First-principles data

| Compound | Space group | Case | Theory | Remark | Result |
|---|---|---|---|---|---|
| first transition state for cleavage of the Si–O bond in the SiO2 cluster model SiF3-OSi(OH)3 by HF2⁻ in aqueous solution | - | 1 further explicit water, etchant at 1 mol/L, associative path; at this point: Si-F forms | ωB97M-V/SMD//B3LYP-D4 | - | WBI(Si–O_leaving) 0.77; IAO charge on the central Si atom 2.10 e; intrinsic atomic orbital (IAO) charge of the departing oxygen -1.02 e; Wiberg bond index of the forming Si–F bond 0.17 |
| α-cristobalite SiO2(101) surface with 4.9 single silanol groups per nm² | - | V atom (in C6H16O4V; bonded to 4 O, and to O of the surface) of the adsorbed product of the step O-VO(OiPr)2* + H2O → O-V(OH)2(OiPr)2* (earlier: VO(OiPr)3 binds at O-H and loses OiPr as iPrOH), surface concentration Γ = 0.61 nm⁻² | PBEsol ΔSCF on r2SCAN+rVV10 geometries | its lab check passed, but had no case like this; its calibration, in a metal, may not carry over; the product may have lower forms; less sure, as electrons probably drifted into a level that the hole pulls down; less sure for a transition metal in a compound | binding energy Eb of the vanadium 2p3/2 level with respect to the vacuum level of the surface without adsorbates (calibrated to one measured line) 522.98 eV |
| Cl diffusion along the coincidence interface of Cu(111) with O-terminated α-quartz SiO2(0001) | - | matched at 4:1 surface cells, rotated by 0°, SiO2 strained by 2.8% and 2.8% | PBEsol | the same calculation in r2SCAN missed its lab check; an idealized interface | vacancy-mediated migration barrier of substitutional Cl on Cu sites along [-101], as an Cl–vacancy pair 1.67 eV; vacancy-mediated migration barrier of substitutional Cl on Cu sites along [1-21], as an Cl–vacancy pair 1.67 eV |
| aqueous [In(C2H3O2)3(H2O)3] | - | octahedral, singlet, ligand bound by 3 carboxyl O; ligand, in any protonation state: acetate | B3LYP-D4/C-PCM with no outer waters | - | minimum In–O_carboxyl bond distance 2.160 Å; d_max(In–O_carboxyl) 2.165 Å; minimum In–O(H2O) bond distance 2.227 Å; longest In–water bond distance 2.232 Å |
| amorphous mixed oxide of indium, gallium and zinc in the atomic proportions 5:1:3 | - | O atom (neighbours Zn at 1.92 Å (which has 3 O), In at 2.08 Å (5 O), In at 2.15 Å (5 O), In at 2.57 Å (5 O); 2.55 Å from the defect) at an O vacancy holding one H (charge -1; as H on metal; the missing O was bonded to 4 In; nearest metals In at 1.7 Å, In at 1.8 Å, In at 2.2 Å, In at 2.4 Å and Zn at 3.2 Å) | r2SCAN ΔSCF | not checked against measurements; a learned potential made the glass; it may ionize in a larger cell; metals trap two of the electrons, and in HSE06 such forms are almost never as stable as charge +1; without the cell's charged background, about 0.2 eV higher per unit of positive charge | ΔBE(O 1s) relative to the O mean in the defect-free film -0.67 eV |
| H loss from SiH2Cl2* to give SiHCl2* and H* on the Si-terminated (10-12) facet of NbSi2 already carrying 6.5 Br adatoms per nm² | - | lateral cell area: 1.53 nm² | optB88-vdW//rev-vdW-DF2 | the same calculation in rev-vdW-DF2 missed its lab check on clean surfaces' barriers; the surface itself rearranges; an adsorbed state may be short-lived; the layer rearranges into a higher form than its reference, and a lower one may exist | barrier height from the adsorbed reactant to the transition state 1.34 eV |
| m-hafnia | - | substitutional palladium impurity at the hafnium site, charge +2, spin 1, about C1 symmetry, nucleus: Hf with 7 O at 2.02 to 2.28 Å, 4.11 Å from the atom with the most spin | HSE06 | - | spin density integrated over the atom's Voronoi cell -0.011 electrons; integrated s spin density inside the atomic PAW sphere -0.001 electrons; PAW-sphere p spin population of the atom -0.001 electrons; d-projected spin magnetization within the atom's PAW sphere -0.011 electrons |
| interstitial H near the interface of HfSiO4 on Si(001) | - | 7.9 Å into the Si from interface 2, the lower (001) face of Si against HfSiO4, bonded to 2 Si at charge +1, bonded to 1 Si at charge -1 | HSE06 | one site in one model; a metastable level; this method missed its lab check; includes rebonding | optical (vertical) transition level ε_opt(-1→0) above the valence band edge of Si 0.30 eV; relaxation energy after the vertical transition from charge -1 to 0 0.43 eV; mass-weighted atomic displacement on charge capture or emission, ΔQ (0/-1) 5.2 amu^½ Å |
| NbC | Fm-3m | interstitial N, another low site, N takes a site of C and pushes that atom out, N next to 6 Nb and 1 C, host C displaced off the lattice sites, 0.21 Å from the nearest ideal C site | r²SCAN | - | lowest of the three local vibrational mode energies of N (host atoms fixed) 48 meV; intermediate ħω of the three localized N modes in a rigid host lattice 50 meV; highest of the three localised-mode energies of nitrogen (frozen host) 60 meV |
| LaCl3(10-10) surface | - | reaction La(dmae)2* + Cl* → La vacancy + LaCl(dmae)2(g) (dmae = 2-dimethylaminoethoxide) at a top La atom (originally bonded to 8 Cl), A = 1.96 nm² per surface cell | HSE06-D3(BJ)//r2SCAN+rVV10 | not checked against measurements | E_des(etch product) 5.25 eV |
| zinc-blende ZnS(110), with one H2S for each top Zn, a third of them split into SH and H | - | band of the wag of SH2 bonded to Zn (mixed with the rock of SH2 bonded to Zn; the 2nd highest in wavenumber of 3 such; one mode per cell) at the reacting site after the step S-H* + MoO2Cl2 → S-MoO2Cl* + HCl, 1.2 nm² cell | PBEsol | not checked against measurements; the product may have lower forms; rough, from few k-points | integrated IR absorption intensity per cell, summed over both in-plane polarisations 12 km/mol |
| CH3CH2OH* dissociation to CH3CHOH* and H* on Rh(111) with 1.9 preadsorbed methylcyclopentadienyl groups per nm² | - | lateral cell area: 1.57 nm² | harmonic transition-state theory on r2SCAN+rVV10//rev-vdW-DF2 | the same calculation in rev-vdW-DF2 missed its lab check on clean surfaces' barriers; any barrier to entering the layer is left out; the slab's lower magnetic state isn't used | log10(reaction probability per collision from the gas) at 300 °C, site blocking by the layer ignored -1.4 |
| amorphous In-Ga-Zn oxide (In:Ga:Zn = 2:1:3) | - | In atom (with a share of the trapped electrons; neighbours O at 2.08, 2.12 and 2.31 Å; nearest metal Zn at 2.61 Å; 1.79 Å from the defect) at an O vacancy holding one H (charge -1; as H on metal; the missing O was bonded to 2 In and 2 Zn; nearest metals Zn at 1.7 Å, In at 1.8 Å, Zn at 2.0 Å, In at 2.4 Å and In at 3.5 Å) | LAK ΔSCF on r2SCAN geometries | not checked against measurements; a learned potential made the glass; it may ionize in a larger cell; metals trap two of the electrons, and in HSE06 such forms are almost never as stable as charge +1; without the cell's charged background, about 0.2 eV higher per unit of positive charge | ΔBE(In 3d) relative to the In mean in the defect-free film -0.70 eV |
| Si(100) 2×1 with both atoms of every dimer bearing one H | - | etch step (*Si)2(*SiH)SiH + H2O(g) + H2O(g) → (*Si)2SiH(OH) + *SiH2 + H2O(g) (H2O breaking the Si-Si dimer bond, with a second H2O as the proton's relay), A = 1.18 nm² per surface cell | r2SCAN+rVV10 | this method missed its lab check on barriers | barrier height measured from the adsorbed state 1.25 eV; largest cumulative energy rise from any state to a later one on the reaction and desorption pathway 1.25 eV |
| θ-Al2O3 | C2/m | F on O's site next to F on O's site, in its lowest form at each charge | DD-r2SCAN | the pair may not be bound; not checked against measurements | Ω_rel for q = +2 with EF at the valence-band maximum 3.3 Å³; relaxation volume ΔV_rel of the +2 charge state, Fermi energy at the conduction band edge 17.8 Å³; change in formation energy per unit tensile biaxial strain in the (001) plane for charge state +2 with the Fermi level at the valence band maximum -72 meV/%; first derivative of the defect formation energy with respect to tensile strain, [100] uniaxial stress, q = +2, Fermi level pinned at the top of the valence band 14 meV/% |
| palladium silicide | No. 189 | aluminum diffusion via vacancies, substitutional on the Pd site, paired with V_Pd | RPBE on r2SCAN geometries | not checked against measurements; activation energies built on it missed their lab check | migration barrier within the (001) plane 0.94 eV; upper bound on the migration barrier for three-dimensional diffusion 1.33 eV; highest transition-state energy among the impurity hops, referenced to the ground-state impurity–vacancy complex 0.35 eV |